crystal  symmetry  system  theory  remark  electron band mass [m0]
Cd5ZnS3Se3  P3m1  -1.5% biaxial strain in the (10-10) plane  AM05  -  0.11
Ga4AlPN6  R3, no. 146  -  HSE06  doubtful  0.49
BaPbScNbO6  R3  -  PBEsol  -  0.85
Ga2STe2  C2/m, no. 12  +2.4% shear strain between [001] and [010]  rev-vdW-DF2  -  0.28
Cd4ZnSeTe4  R3m, no. 160  -  PBEsol  -  0.05
C5H8Se3  C2/c, no. 15  -  TASK  -  2.71
ZnAl2SnN4  I-42m, no. 121  -  optPBE-vdW  -  0.19
C20H14MnO10  P-1, no. 2  -  r2SCAN  doubtful  2.81
Mg2AlBiO6  R3, no. 146  -  PBEsol  -  0.38
Al5N3As2  C2, no. 5  -  r2SCAN  -  0.30
C17H15NO4  P1, no. 1  -  TASK  doubtful  5.08
Li2InAlS2TeSe  P1, no. 1  -  PBEsol  -  0.30